First-principles data

amorphous InGaZnO4 generated with a cooling rate of 270 K/ps, In atom (with a share of the trapped electrons; neighbours O at 2.12, 2.17, 2.24 and 2.29 Å; nearest metal Zn at 2.60 Å; 1.85 Å from the defect) at an O vacancy (charge 0; the missing O was bonded to 2 In, 1 Ga and 1 Zn; nearest metals Zn at 1.8 Å, In at 1.9 Å, In at 2.7 Å, Ga at 3.3 Å and Ga at 3.5 Å) by HSE06 ΔSCF on r2SCAN geometries (remark: not checked against measurements; a learned potential made the glass; includes a lasting rearrangement of the glass) => In 3d binding energy relative to the average for indium in the defect-free film -0.83 eV